Calculated properties

formula  system  functional  remark  14N isotropic hyperfine interaction at the main spin-bearing atom, charge state +1 [MHz]
an O vacancy with added NH near the interface of amorphous Al2O3 on amorphous InGaZnO4  2.4 Å into the amorphous InGaZnO4 from interface 1  HSE06  one site in one model; this method missed its lab check  34.6